DFT results

| Crystal | System | Functional | Effective coordination number of Se | Mean bond length of Se [Å] |
|---|---|---|---|---|
| Hf₀.₅Zr₀.₅O₂ in the monoclinic P21/c phase, anion-doped with Se on 1.56% of anion sites | stress-free, one quasi-random Hf16Zr16O63Se cell | r2SCAN+rVV10 | 3.7 | 2.570 |